Computed values

| Compound | System | Theory | Remark | Result |
|---|---|---|---|---|
| amorphous SiO2 with 4.1 OH per nm² | band of the O-H stretch of weakly hydrogen-bonded OH bonded to Si (one mode per cell) at the reacting site after the step O-H* + O-MoOCl3* → (O)2MoOCl2* + HCl (earlier: MoOCl4 binds at O-H and loses Cl as HCl), 1.5 nm² cell | rev-vdW-DF2 | one small patch, and a learned potential made the glass; the product may have lower forms | average interatomic distance in the bonds that stretch 0.985 Å |
| β-Si3N4(0001) covered with NH2 (6.0 nm⁻²) and NH (6.0 nm⁻²) | band of the symmetric C-H stretch of CH3 bonded to N (2 modes per cell) at the reacting site after the step N-Hf(NH2)(NMe2)2* + NH3 → N-Hf(NH2)2(NMe2)* + HNMe2 (earlier: Hf(NMe2)4 binds at N-H and loses NMe2 as HNMe2, then NH3 replaces the grafted group's NMe2 with NH2, releasing HNMe2), cell area 1.5 nm² | r2SCAN+rVV10 | the product may have lower forms | average interatomic distance in the bonds that stretch 1.104 Å; bond-projected interatomic force constant in Cartesian coordinates 26.5 eV/Å² |
| pristine Ir(111) slab | band of the Ir-C stretch of CH3 bonded to Ir (one mode per cell) at the reacting site after the step Pt(MeCp)Me3 → Pt(MeCp)Me2* + Me*, cell area 1.0 nm² | r2SCAN+rVV10 | other bonds also changed, which the equation doesn't show; the product may have lower forms | average interatomic distance in the bonds that stretch 2.116 Å; bond-projected interatomic force constant in Cartesian coordinates 8.0 eV/Å² |
| pristine Ru(0001) slab | band of the antisymmetric W-F stretch of F bonded to Ru and W (the lower in wavenumber of 2 such; one mode per cell) at the reacting site before the step WF5* → WF4* + F* (earlier: WF6 dissociates at its bond to F), cell area 1.0 nm² | rev-vdW-DF2 | - | average interatomic distance in the bonds that stretch 2.033 Å |